First-principles data

compound & symmetry & system & theory & remark & result \\
\hline
MoReS$_3$Se & P3m1, trigonal & - & PBE+D3(BJ) & - & N(E) within ~0.2 eV of E$_F$ 0.407 states/eV per atom \\
CdNa$_3$ & Fm$\bar{3}$m, cubic & - & LDA & - & N(E) within ~0.2 eV of E$_F$ 0.402 states/eV per atom; average v$_F$ 8.891 10⁵ m/s \\
HfZrCoP & P21/m & -1.5% uniaxial strain along [100] & PBE & - & N(E) within ~0.2 eV of E$_F$ 0.817 states/eV per atom; strain-induced change in total energy 2.749 meV/atom; σ$_{uniaxial}$ (tensile > 0) -3.385 GPa \\
AgGaSSe & P3m1, trigonal & - & PBE+D3(BJ) & - & N(E) within ~0.2 eV of E$_F$ 0.399 states/eV per atom \\
hcp Ag & - & - & WC & - & N(E) within ~0.2 eV of E$_F$ 0.290 states/eV per atom; average v$_F$ 12.88 10⁵ m/s \\
MnP-type NiSi & - & at a pressure of 1.5 GPa & revTPSS & - & N(E) within ~0.2 eV of E$_F$ 0.251 states/eV per atom \\
CrCoB2 & Amm2 & - & revPBE & - & N(E) within ~0.2 eV of E$_F$ 0.803 states/eV per atom; average v$_F$ 2.131 10⁵ m/s \\
cubic NZr & - & +2% [110] uniaxial strain, lateral dimensions fixed & PW91 & - & N(E) within ~0.2 eV of E$_F$ 0.343 states/eV per atom; average v$_F$ 9.917 10⁵ m/s; strain-induced change in total energy 6.134 meV/atom; σ$_{uniaxial}$ (tensile > 0) 8.146 GPa \\
GeHgIr$_4$Mn$_2$ & R$\bar{3}$m, rhombohedral & fixed Mn$_2$Co$_4$HgGe cell & r²SCAN & - & N(E) within ~0.2 eV of E$_F$ 0.472 states/eV per atom; spin polarization near the Fermi level 88.19 %; maximum atom-resolved spin moment 3.394 Bohr magnetons \\
WCrO6 & P4/mmm & - & r²SCAN & - & N(E) within ~0.2 eV of E$_F$ 0.400 states/eV per atom \\
FeBN2 & P-3m1 & at 8 GPa & r2SCAN+rVV10 & - & N(E) within ~0.2 eV of E$_F$ 0.428 states/eV per atom \\
Co$_2$RhRu & Cm, monoclinic & - & TPSS & - & N(E) within ~0.2 eV of E$_F$ 1.272 states/eV per atom; average v$_F$ 2.735 10⁵ m/s; spin polarization near the Fermi level -1.96 %; maximum atom-resolved spin moment 1.491 Bohr magnetons \\
Al$_5$CuNi$_3$Ru & P4mm, tetragonal & +1.2% shear, axes [100] and [001] & LDA & - & N(E) within ~0.2 eV of E$_F$ 0.326 states/eV per atom \\
hexagonal close-packed Os & - & - & MS2 & - & N(E) within ~0.2 eV of E$_F$ 0.562 states/eV per atom; average v$_F$ 8.062 10⁵ m/s \\
Ag$_2$CuSn & Pmm2, orthorhombic & +0.5% strain applied along the [001] axis & PBE & - & N(E) within ~0.2 eV of E$_F$ 0.275 states/eV per atom \\
B2 TiCu & Pm-3m & started as CsCl type & PBEsol & - & N(E) within ~0.2 eV of E$_F$ 1.852 states/eV per atom; average v$_F$ 2.038 10⁵ m/s \\
PtSi2C2Sn & Imm2 & +2% uniaxial strain along [100] & r2SCAN+SOC & doubtful & N(E) within ~0.2 eV of E$_F$ 0.142 states/eV per atom \\
Ga2Ge2Te5 & P-3m1 & on the lattice of Sc2Ge2Te5 & PBEsol & - & N(E) within ~0.2 eV of E$_F$ 0.438 states/eV per atom \\
AuGaSe2 & P3m1 & - & PBE & - & N(E) within ~0.2 eV of E$_F$ 0.272 states/eV per atom \\
hcp Hf & - & - & PBEsol & - & N(E) within ~0.2 eV of E$_F$ 0.794 states/eV per atom \\
ScHf3 & P63/mmc & -1.6% uniaxial strain along [0001] & PBE & - & N(E) within ~0.2 eV of E$_F$ 0.716 states/eV per atom; strain-induced change in total energy 2.929 meV/atom; σ$_{uniaxial}$ (tensile > 0) -2.578 GPa \\
Al$_3$Zr$_4$ & P6/mmm, hexagonal & +2.4% biaxial strain parallel to (0001) & LAK & - & N(E) within ~0.2 eV of E$_F$ 0.394 states/eV per atom \\
NbS$_2$ & P6$_3$/mmc, hexagonal & - & PBE+D3(BJ) & - & N(E) within ~0.2 eV of E$_F$ 0.848 states/eV per atom; intraband plasma frequency ω$_p$ (isotropic average) 3.371 eV; Drude ħω_p (ab-plane component) 3.671 eV; Drude plasma frequency for light polarized along c 2.671 eV; direction-averaged resistivity scaling figure of merit (ρ$_{0λ}$) 13.58 10⁻¹⁶ Ω m²; basal-plane ρλ 10.82 10⁻¹⁶ Ω m² \\
Mn$_2$Pd$_5$Pt & P4/mmm, tetragonal & - & AM05 & - & N(E) within ~0.2 eV of E$_F$ 1.020 states/eV per atom; spin polarization near the Fermi level 3.03 %; maximum atom-resolved spin moment 3.775 Bohr magnetons \\
CoNiSi & F-43m & - & WC & - & N(E) within ~0.2 eV of E$_F$ 1.451 states/eV per atom; average v$_F$ 2.092 10⁵ m/s; spin polarization near the Fermi level -58.82 %; maximum atom-resolved spin moment 0.961 Bohr magnetons \\
AgAuHg$_6$ & R$\bar{3}$m, rhombohedral & - & PBE & doubtful & N(E) within ~0.2 eV of E$_F$ 0.320 states/eV per atom \\
Ga3Li & Pm-3m & - & PBEsol & - & N(E) within ~0.2 eV of E$_F$ 0.343 states/eV per atom \\
C$_3$NbTa$_2$ & Immm, orthorhombic & +1.8% shear, axes [100] and [010] & PBE & - & N(E) within ~0.2 eV of E$_F$ 0.322 states/eV per atom; strain-induced change in total energy 1.906 meV/atom; stress in shear 3.067 GPa \\
N$_2$NbTa & Imm2, orthorhombic & - & r²SCAN & - & N(E) within ~0.2 eV of E$_F$ 0.040 states/eV per atom \\
CuMgO2 & No. 166 & - & LDA (VWN) & - & N(E) within ~0.2 eV of E$_F$ 1.361 states/eV per atom; average v$_F$ 1.327 10⁵ m/s; maximum atom-resolved spin moment 0.000 Bohr magnetons \\
Cu$_4$NbTi & Amm2, orthorhombic & -1% biaxial strain parallel to (001) & PBEsol & - & N(E) within ~0.2 eV of E$_F$ 0.640 states/eV per atom; strain-induced change in total energy 1.820 meV/atom; average in-plane stress (σ$_{xx}$ + σ$_{yy}$)/2 (tensile > 0) -2.053 GPa \\
MoP & P$\bar{6}$m2, hexagonal & (0001) plane strained biaxially by -2.4%, remaining dimensions unchanged & r²SCAN & - & N(E) within ~0.2 eV of E$_F$ 0.333 states/eV per atom; average v$_F$ 6.986 10⁵ m/s; strain-induced change in total energy 26.77 meV/atom; average in-plane stress (σ$_{xx}$ + σ$_{yy}$)/2 (tensile > 0) -12.96 GPa \\